First-principles data

amorphous phase of InGaZnO4 (270 K/ps quench), Zn atom (bonded to 4 O; 3.65 Å from the defect) at interstitial H (charge -1; as a hydroxyl; nearest metals Zn at 2.4 Å, Ga at 2.4 Å, Ga at 2.5 Å, In at 2.7 Å and Zn at 2.7 Å)
functional: r2SCAN
remark: not checked against measurements; a learned potential made the glass; the structure isn't a minimum in HSE06; it may ionize in a larger cell; metals trap two of the electrons, and in HSE06 such forms are almost never as stable as charge +1; without the cell's charged background, about 0.2 eV higher per unit of positive charge; with the core hole its sign may differ
initial-state Zn 1s core-level binding energy shift relative to the Zn average in the defect-free film: 0.00 eV
change in the atom's initial-state Zn 1s binding energy on introducing the defect: 0.00 eV

amorphous indium gallium zinc oxide with an atomic ratio of In:Ga:Zn = 1:4:1, Zn atom (neighbours O at 1.94, 1.95, 2.26 and 2.36 Å; H at 1.58 Å; nearest metal Ga at 2.92 Å; 1.58 Å from the defect) at interstitial H (charge -1; as H on metal; nearest metals Zn at 1.6 Å, Ga at 1.8 Å, Ga at 2.7 Å, Ga at 3.4 Å and Ga at 3.4 Å)
functional: r2SCAN
remark: not checked against measurements; a learned potential made the glass; usually not the lowest form at this charge; without the cell's charged background, about 0.2 eV higher per unit of positive charge; with the core hole its sign may differ
initial-state Zn 1s core-level binding energy shift relative to the Zn average in the defect-free film: 0.29 eV
change in the atom's initial-state Zn 1s binding energy on introducing the defect: -0.34 eV

amorphous indium gallium zinc oxide with an atomic ratio of In:Ga:Zn = 2:1:1, Zn atom (bonded to 4 O; 3.62 Å from the defect) at an O vacancy holding one H (charge -1; as H on metal; the missing O was bonded to 1 In, 1 Ga and 1 Zn; nearest metals Zn at 1.9 Å, In at 2.2 Å, Ga at 2.4 Å, Ga at 3.0 Å and Ga at 3.4 Å)
functional: r2SCAN
remark: not checked against measurements; a learned potential made the glass; metals trap two of the electrons, and in HSE06 such forms are almost never as stable as charge +1; includes a lasting rearrangement of the glass; without the cell's charged background, about 0.2 eV higher per unit of positive charge; with the core hole its sign may differ
initial-state Zn 1s core-level binding energy shift relative to the Zn average in the defect-free film: -0.20 eV
change in the atom's initial-state Zn 1s binding energy on introducing the defect: -0.27 eV